First-principles data

Ge(100)-(2×1), with one H on each dimer atom, etch step (*Ge)2(*GeH)Ge(OH) + H2O(g) → (*Ge)2Ge(OH)2 + *GeH2 (H2O breaking the Ge-Ge dimer bond), 1.28 nm² cell | transition-state theory on rev-vdW-DF2//r2SCAN+rVV10 (remark: r2SCAN+rVV10 missed its lab check on barriers) | log₁₀ of the barrier-crossing rate (s⁻¹ per free site) from the gas phase at 25 °C and 1 Torr -9.6 | log₁₀ of the barrier-crossing rate (s⁻¹ per free site) from the gas phase at 250 °C and 1 Torr -4.5 | log₁₀ of the barrier-crossing rate (s⁻¹ per free site) from the gas phase at 600 °C and 1 Torr -1.7 | base-10 logarithm of the first-order rate constant in s⁻¹ for reaction of the adsorbed reactant at 25 °C -6.9 | base-10 logarithm of the first-order rate constant in s⁻¹ for reaction of the adsorbed reactant at 250 °C 1.1 | base-10 logarithm of the first-order rate constant in s⁻¹ for reaction of the adsorbed reactant at 600 °C 5.3
clean GaAs(001) with the β2(2×4) reconstruction, reaction H2O(g) → OH* + H* (dissociative adsorption; OH goes to the Ga atom and H to the As atom) at a threefold atom at the trench's edge and the dimer atom that it bears (bare Ga and bare As), lateral cell area of 2.55 nm² | transition-state theory on r2SCAN+rVV10 (remark: this method missed its lab check on barriers) | log10 r (r in s⁻¹ per free site), from the gas phase at 1 Torr and 400 °C 0.1 | log10 r (r in s⁻¹ per free site), from the gas phase at 1 Torr and 550 °C 0.6 | log10 r (r in s⁻¹ per free site), from the gas phase at 1 Torr and 700 °C 1.0 | log₁₀ of the first-order rate constant for reaction from the adsorbed state, in s⁻¹, at 400 °C 4.4 | log₁₀ of the first-order rate constant for reaction from the adsorbed state, in s⁻¹, at 550 °C 5.9 | log₁₀ of the first-order rate constant for reaction from the adsorbed state, in s⁻¹, at 700 °C 7.0
α-cristobalite SiO<sub>2</sub>(101) slab with 4.9 single Si–OH groups per square nanometer of surface, reaction O-W(NtBu)2(NMe2)* + NH3 → O-W(NtBu)(NH2)(NHtBu)(NMe2)* (addition across a double bond; following O-H* + W(NtBu)2(NMe2)2 → O-W(NtBu)2(NMe2)* + HNMe2; the grafted W is bonded to one O of the surface), lateral cell size 1.63 nm² | transition-state theory on RPBE//r2SCAN+rVV10 (remark: not checked against measurements) | log10 of the barrier-crossing rate in s⁻¹ per vacant site from the gas phase at 100 °C and 1 Torr -17.4 | log10 of the barrier-crossing rate in s⁻¹ per vacant site from the gas phase at 200 °C and 1 Torr -13.3 | log10 of the barrier-crossing rate in s⁻¹ per vacant site from the gas phase at 300 °C and 1 Torr -10.6 | log10 of the barrier-crossing rate in s⁻¹ per vacant site from the gas phase at 400 °C and 1 Torr -8.7
β-Si3N4(0001) with 6.0 NH2 and 6.0 NH per nm², reaction N-Zr(NH2)(NMe2)2* + NH3 → N-Zr(NH2)2(NMe2)* + HNMe2 (co-reactant's ligand exchange; following N-H* + Zr(NMe2)4 → N-Zr(NMe2)3* + HNMe2 and then N-Zr(NMe2)3* + NH3 → N-Zr(NH2)(NMe2)2* + HNMe2; the grafted Zr is bonded to one NH and one NH2 of the surface), 1.50 nm² cell | transition-state theory on r2SCAN+rVV10 (remark: this method missed its lab check on barriers; the products lie above the transition state) | log10 of the barrier-crossing rate in s⁻¹ per vacant site from the gas phase at 100 °C and 1 Torr -0.5 | log10 of the barrier-crossing rate in s⁻¹ per vacant site from the gas phase at 200 °C and 1 Torr 0.1 | log10 of the barrier-crossing rate in s⁻¹ per vacant site from the gas phase at 300 °C and 1 Torr 0.5 | log10 of the barrier-crossing rate in s⁻¹ per vacant site from the gas phase at 400 °C and 1 Torr 0.8 | log10 of the first-order rate constant in s⁻¹ for barrier crossing from the adsorbed state at 100 °C 3.5 | log10 of the first-order rate constant in s⁻¹ for barrier crossing from the adsorbed state at 200 °C 5.6
otherwise H-covered diamond(001)-2×1, reaction C2H4(g) → C2H4* (addition to dangling bonds; one C atom bonds to each site) at the two atoms of one dimer (bare C and bare C), 1.01 nm² cell | transition-state theory on ωB97M-V//r2SCAN+rVV10 (remark: r2SCAN+rVV10 missed its lab check on barriers) | log10 r (r in s⁻¹ per free site), from the gas phase at 1 Torr and 700 °C -6.6 | log10 r (r in s⁻¹ per free site), from the gas phase at 1 Torr and 900 °C -5.1 | log10 r (r in s⁻¹ per free site), from the gas phase at 1 Torr and 1100 °C -4.0
H-terminated Si(100)-(2×1) (one H per dimer atom), etch step H2O2(g) → H2O (near the surface, with no covalent bond to it) + O (on the site's neighbour Si and a further Si), with the surface's Si-Si and As-Si parted (the first reaction of H2O2 near the Si-Si back bond of (*Si)2(*SiH)SiH; doped with As; As in place of a subsurface Si, two bonds from the site), 1.18 nm² slab model | transition-state theory on HSE06-D3(BJ)//r2SCAN+rVV10 (remark: r2SCAN+rVV10 missed its lab check on barriers; a state is metallic, and so sensitive to the k-mesh; another bond may react more easily; for very heavy doping, and the dopant's effect is uncertain by about 0.1 eV; its electronic state is in doubt) | log₁₀ of the barrier-crossing rate (s⁻¹ per free site) from the gas phase at 25 °C and 1 Torr 0.9 | log₁₀ of the barrier-crossing rate (s⁻¹ per free site) from the gas phase at 250 °C and 1 Torr 2.2 | log₁₀ of the barrier-crossing rate (s⁻¹ per free site) from the gas phase at 600 °C and 1 Torr 3.1 | base-10 logarithm of the first-order rate constant in s⁻¹ for reaction of the adsorbed reactant at 25 °C 6.8 | base-10 logarithm of the first-order rate constant in s⁻¹ for reaction of the adsorbed reactant at 250 °C 9.8 | base-10 logarithm of the first-order rate constant in s⁻¹ for reaction of the adsorbed reactant at 600 °C 11.5